DFT results

formula	space group	system	method	remark	result
alpha-Si₃N₄	-	sodium substituting for silicon (Na_Si), at the 6c position, 4 × N at ⟨d⟩ = 1.74 Å	DD-RSH-CAM	this charge state isn't settled	r_min(Na–N), charge state q = -3 2.04 Å; Na displacement from the ideal lattice site, charge state -3 0.14 Å
monoclinic HfO₂	#14	sulfur substituting for oxygen (S_O), 3-fold Hf-coordinated O site, mean distance 2.08 Å, total magnetic moment 0 μB for q = +2 and 1 μB for q = +1	HSE06 hybrid DFT	it has rearranged away from the named sites; one charge is never the lowest (negative U); the host also self-traps holes; such barriers missed their lab check, and real ones can be far lower	classical barrier to hole trapping by the defect in charge state +1, from configuration-coordinate curves 0.01 eV; hole capture barrier from Marcus theory (initial charge state +1) 0.00 eV
antipolar Pbca phase of Hf₀.₅Zr₀.₅O₂ with Lu and Ta substituted on 12.5% and 12.5% of the cation sites, respectively	-	no applied stress, one SQS realization with cell contents Hf₁₂Zr₁₂Lu₄Ta₄O₆₄	HSE06 on r2SCAN+rVV10 geometries	not checked against measurements	computed band-gap energy (counting any defect levels) 5.1 eV
gaseous CoI(CO)3	-	name: tricarbonyliodocobalt	binary-encounter-Bethe (BEB) theory on Hartree-Fock orbitals with an ωB97M-V threshold	not checked against measurements; its ionization threshold is unsure; Hartree-Fock's electronic state may differ from DFT's; a ground state's spin is unsure	total electron ionization (EI) cross-section maximum 14.9 Å²; electron energy at the ionization cross section maximum 81 eV